Simulation summary

formula	case	theory	remark	¹⁷O quadrupolar coupling constant C_Q [MHz]
InGaZnO4 with an amorphous structure	O atom (bonded to 1 Ga and 2 Zn; 1.70 Å from the defect) at interstitial H (charge +1; as a hydroxyl; nearest metals Ga at 2.4 Å, Zn at 2.6 Å, Ga at 2.6 Å, Ga at 3.1 Å and Zn at 3.1 Å)	LAK on r2SCAN geometries	such values missed their lab check; a learned potential made the glass; the sign means little, as η is near 1	3.19